Simulation summary

Task: estimate the HSE06 on r²SCAN+rVV10 geometries result for a heterobilayer with GaSe-structured AlS on top of polar α-In2Se3 (2×2 on √3×√3 cells, rotated by 30°, the polar layer strained to fit, the polar layer's dipole away from GaSe-type AlS, which lies on its sixfold side) (remark: not checked against measurements).
Answer: computed band gap 1.2 eV

Q: What does DD-PBE0 on r²SCAN+rVV10 geometries give for (La, Al) co-substituted perovskite SrTiO3 (1 La on Sr sites and 1 Al on Ti sites per 4 formula units) (lowest-energy configuration found, (111) film coherently strained to SrRuO3, space group P1) (remark: not checked against measurements; for one orientation of the dopants)?
A: The computed band gap is 3.5 eV.